NaCuI6 (#2)
functional: r2SCAN
harmonic mean of the directional hole effective masses: 1.223 m_e
G_VRH: 3.87 GPa
Young's modulus (Voigt–Reuss–Hill average): 9.80 GPa
Poisson's ratio (Hill): 0.266
isotropic aggregate VP: 1.719 km/s

WMoS3Se, sheet, +2% uniaxial strain in its plane, at right angles to a shortest lattice vector, other dimensions held
functional: revTPSS
harmonic mean of the directional hole effective masses: 2.630 m_e

Be3Zn3S4Te2 (#156)
functional: BEEF-vdW
harmonic mean of the directional hole effective masses: 0.380 m_e

ordered MgS0.2Se0.2Te0.6 (#160), +1.2% uniaxial strain along [1-100]
functional: PBEsol
harmonic mean of the directional hole effective masses: 0.496 m_e
total energy per atom referenced to zero strain: 0.496 meV atom⁻¹
σ_uniaxial (tensile > 0): 0.462 GPa

Zn3V2O8 (#12)
functional: r2SCAN
harmonic mean of the directional hole effective masses: 2.245 m_e

AlB3N4 (Imm2)
functional: r2SCAN
remark: doubtful
harmonic mean of the directional hole effective masses: 1.134 m_e

ScPb2TaO6 (P4/mmm), at 4 GPa
functional: PBEsol
remark: doubtful
harmonic mean of the directional hole effective masses: 0.460 m_e

CaMgTi4O10 (#38), +0.5% uniaxial strain along [001]
functional: r2SCAN
harmonic mean of the directional hole effective masses: 2.373 m_e
total energy per atom referenced to zero strain: 0.114 meV atom⁻¹
σ_uniaxial (tensile > 0): 0.519 GPa

Cs2PdHg2Cl8 (#12), on the lattice of Rb2PdHg2Cl8
functional: WC
remark: doubtful: it relaxed to a cell whose proportions differ from the given one's by over 8%
harmonic mean of the directional hole effective masses: 1.671 m_e

Cs2SCl2Br4 (#139)
functional: SCAN
remark: doubtful
harmonic mean of the directional hole effective masses: 1.058 m_e

In2NbVO8 (#3)
functional: LAK
remark: doubtful
harmonic mean of the directional hole effective masses: 1.389 m_e

RuO4 (#15), +1% biaxial strain in the (001) plane
functional: BEEF-vdW
remark: doubtful
harmonic mean of the directional hole effective masses: 5.545 m_e